{"formula": "Ca4AgAuO6", "sg": "C2/m", "case": "periodic 1/1 multilayer", "xc": "r2SCAN meta-GGA", "volumetric mass density [g/cm³]": 5.656, "average nearest-neighbor distance [Å]": 2.204, "lattice constant a [Å]": 10.37, "lattice constant b [Å]": 4.652, "cell length c [Å]": 6.945, "lattice angle β of the conventional cell [deg]": 100.5}